DFT results

When an O atom (in a molecule with no bond to the surface; bonded to C; accepting 2 H bonds from O) of intact adsorbed 2,2,6,6-tetramethyl-3,5-heptanedione (enol) on α-cristobalite SiO2(101) with 4.9 single silanols per nm² (coverage 0.61 per nm²) is calculated with PBEsol ΔSCF on r²SCAN+rVV10 geometries (remark: not checked against measurements), the core-level O 1s binding-energy shift (relative to O bonded to C in gaseous Hthd) is 0.76 eV.
When GaN (wurtzite), Ca content 4.17% and Hf content 4.17% of cation sites (stress-free, one quasi-random Ga44Ca2Hf2N48 cell) is calculated with DFT (PBEsol) (remark: not checked against measurements), the unit-cell parameter a is 3.223 Å and the lattice constant c is 5.213 Å.
We ran r²SCAN+rVV10 on Hf(NMe2)4 adsorbed on hydroxylated monoclinic HfO2(-111), with 2.3 terminal OH and 2.3 bridging OH per nm² (coverage 0.76 per nm², intact) (remark: not checked against measurements; at best metastable, as a reacted form is lower in r2SCAN+rVV10) and found that its adsorption energy, defined as E(adsorbate/surface) − E(surface) − E(free adsorbate) is -3.12 eV.
We ran ωB97X-D3(BJ) on gaseous SnMe4 (name: tetramethyltin) and found that its zero-point vibrational energy (ZPVE) is 3.931 eV.